Computed values

[r²SCAN] NbCu3SeS3 in No. 160: centroid of the Cu-projected phonon DOS = 129 cm⁻¹, centroid of the Nb-projected phonon DOS = 239 cm⁻¹, centroid of the Se-projected phonon DOS = 157 cm⁻¹, centroid of the S-projected phonon DOS = 270 cm⁻¹
[r²SCAN+U] CoZn2TeO6 in No. 15: centroid of the Zn-projected phonon DOS = 189 cm⁻¹, centroid of the Co-projected phonon DOS = 209 cm⁻¹, centroid of the Te-projected phonon DOS = 257 cm⁻¹, centroid of the O-projected phonon DOS = 465 cm⁻¹
[r²SCAN+U] NiLiAsO4 in No. 62: centroid of the Li-projected phonon DOS = 327 cm⁻¹, centroid of the Ni-projected phonon DOS = 214 cm⁻¹, centroid of the As-projected phonon DOS = 330 cm⁻¹, centroid of the O-projected phonon DOS = 471 cm⁻¹
[r²SCAN+rVV10] ZrTeSeS in P21/m: centroid of the Zr-projected phonon DOS = 166 cm⁻¹, centroid of the Te-projected phonon DOS = 104 cm⁻¹, centroid of the Se-projected phonon DOS = 146 cm⁻¹, centroid of the S-projected phonon DOS = 249 cm⁻¹
[r²SCAN] Ga3Ti5 in No. 193: centroid of the Ti-projected phonon DOS = 209 cm⁻¹, centroid of the Ga-projected phonon DOS = 177 cm⁻¹
[r²SCAN+U] Fe3Ge2O8 in P21/c: centroid of the Fe-projected phonon DOS = 232 cm⁻¹, centroid of the Ge-projected phonon DOS = 296 cm⁻¹, centroid of the O-projected phonon DOS = 465 cm⁻¹
[r²SCAN+U] columbite cobalt niobate: centroid of the Co-projected phonon DOS = 196 cm⁻¹, centroid of the Nb-projected phonon DOS = 250 cm⁻¹, centroid of the O-projected phonon DOS = 443 cm⁻¹
[r²SCAN+rVV10] CuSbS3 in No. 148: mean vibrational frequency = 211 cm⁻¹, Debye temp. (from avg. phonon frequency) = 405 K, widest gap in the phonon density of states = 58 cm⁻¹, zero-point energy = 39.3 meV per atom, specific heat at constant volume at 298 K = 0.401 J g⁻¹ K⁻¹